an O vacancy holding one H in amorphous InGaZnO4, charge +1, with H bonded to Ga at 1.57 Å, and 2.62 Å from the nearest O / DFT-r2SCAN (remark: a learned potential made the glass; this method's wavenumbers just missed their lab check) / highest harmonic wavenumber of H: 1831 cm-1 / Bader charge of H: -0.41 e